First-principles data

Task: estimate the DFT-LDA result for BaSrHfTiO6 (space group F-43m) (remark: doubtful).
Answer: directionally averaged hole effective mass (harmonic mean) 1.129 m0

Q: What does PET-OMAD-S+D3(BJ) (machine-learned potential) give for PbSrAsI (space group Pmm2, No. 25)?
A: The enthalpy of formation is -0.65 eV/atom.